Simulation summary

PGaSO$_{6}$ (P312)
functional: r2SCAN+D3(BJ)
directional harmonic mean hole mass ⟨1/m$_{h}$*⟩⁻¹: 0.464 m0

HfSnPtSe$_{6}$ (P312)
functional: BEEF-vdW
directional harmonic mean hole mass ⟨1/m$_{h}$*⟩⁻¹: 0.416 m0

monoclinic Ge3SSeTe (#8)
functional: DFT-PBEsol
directional harmonic mean hole mass ⟨1/m$_{h}$*⟩⁻¹: 0.089 m0
polycrystalline shear modulus in the Voigt-Reuss-Hill approximation: 31.83 GPa
isotropic Young's modulus in the Voigt–Reuss–Hill (VRH) scheme: 77.60 GPa
VRH Poisson's ratio: 0.219
polycrystalline P-wave velocity: 3.968 km s⁻¹

Na2PtI6 (R-3)
functional: HLE16
directional harmonic mean hole mass ⟨1/m$_{h}$*⟩⁻¹: 0.944 m0